Q: What does PET-OMat-S (machine-learned potential) give for AgAuYCa (F-43m)?
A: The longitudinal wave speed cL in a polycrystal is 3.411 km s⁻¹, the polycrystalline transverse sound velocity is 1.730 km s⁻¹ and the Debye temperature derived from elastic moduli is 200.6 K.

Task: estimate the r²SCAN result for Tl2Co3O8 (C2/m).
Answer: longitudinal wave speed cL in a polycrystal 5.535 km s⁻¹, polycrystalline transverse sound velocity 2.689 km s⁻¹ and Debye temperature derived from elastic moduli 404.8 K

Task: estimate the PET-OMat-S (machine-learned potential) result for GaAl3AsPSb2 (Cm).
Answer: longitudinal wave speed cL in a polycrystal 5.011 km s⁻¹, polycrystalline transverse sound velocity 2.866 km s⁻¹ and Debye temperature derived from elastic moduli 320.2 K

Q: What does PBEsol give for Fe3B4 (Immm)?
A: The longitudinal wave speed cL in a polycrystal is 8.556 km s⁻¹, the polycrystalline transverse sound velocity is 4.667 km s⁻¹ and the Debye temperature derived from elastic moduli is 791.8 K.

Task: estimate the PBEsol result for Co2FeCr (I-4m2) (remark: doubtful).
Answer: longitudinal wave speed cL in a polycrystal 6.596 km s⁻¹, polycrystalline transverse sound velocity 3.917 km s⁻¹ and Debye temperature derived from elastic moduli 590.2 K

Task: estimate the r²SCAN result for zincblende ScN.
Answer: longitudinal wave speed cL in a polycrystal 7.946 km s⁻¹, polycrystalline transverse sound velocity 3.769 km s⁻¹ and Debye temperature derived from elastic moduli 518.2 K
As measured, ScN (Fm-3m) has a Debye temperature of 721 K.

Task: estimate the PET-OMat-S (machine-learned potential) result for ZrPtIn (F-43m).
Answer: longitudinal wave speed cL in a polycrystal 3.833 km s⁻¹, polycrystalline transverse sound velocity 1.542 km s⁻¹ and Debye temperature derived from elastic moduli 184.7 K

Q: What does PBEsol give for Fe5PtPdNi3 (Amm2)?
A: The longitudinal wave speed cL in a polycrystal is 5.714 km s⁻¹, the polycrystalline transverse sound velocity is 3.085 km s⁻¹ and the Debye temperature derived from elastic moduli is 449.8 K.

Task: estimate the PBEsol result for Ni4Ru3CoSi4 (Pm).
Answer: longitudinal wave speed cL in a polycrystal 6.643 km s⁻¹, polycrystalline transverse sound velocity 3.305 km s⁻¹ and Debye temperature derived from elastic moduli 489.2 K

Q: What does PBEsol give for Ni3Co (R-3m)?
A: The longitudinal wave speed cL in a polycrystal is 6.425 km s⁻¹, the polycrystalline transverse sound velocity is 3.496 km s⁻¹ and the Debye temperature derived from elastic moduli is 532.0 K.

Task: estimate the rigid-ion Morse (force field) result for cubic SnSrO3 (Pm-3m).
Answer: longitudinal wave speed cL in a polycrystal 6.671 km s⁻¹, polycrystalline transverse sound velocity 3.849 km s⁻¹ and Debye temperature derived from elastic moduli 534.9 K

Task: estimate the PBEsol result for Ni8Rh4WNb3 (I4/mmm).
Answer: longitudinal wave speed cL in a polycrystal 6.084 km s⁻¹, polycrystalline transverse sound velocity 3.222 km s⁻¹ and Debye temperature derived from elastic moduli 459.9 K

Task: estimate the MACE-MPA-0 (machine-learned potential) result for NbCr (Pm-3m).
Answer: longitudinal wave speed cL in a polycrystal 6.183 km s⁻¹, polycrystalline transverse sound velocity 2.461 km s⁻¹ and Debye temperature derived from elastic moduli 335.9 K

Q: What does r²SCAN give for Ir4Fe2Cr3 (Immm) (remark: not the ground state; doubtful)?
A: The longitudinal wave speed cL in a polycrystal is 5.284 km s⁻¹, the polycrystalline transverse sound velocity is 3.032 km s⁻¹ and the Debye temperature derived from elastic moduli is 421.9 K.

Task: estimate the PBEsol result for Ga5P2As2Sb (C2).
Answer: longitudinal wave speed cL in a polycrystal 5.075 km s⁻¹, polycrystalline transverse sound velocity 2.958 km s⁻¹ and Debye temperature derived from elastic moduli 345.6 K

Q: What does PBEsol give for Cu2NiRh (I-4m2)?
A: The longitudinal wave speed cL in a polycrystal is 5.509 km s⁻¹, the polycrystalline transverse sound velocity is 2.718 km s⁻¹ and the Debye temperature derived from elastic moduli is 399.6 K.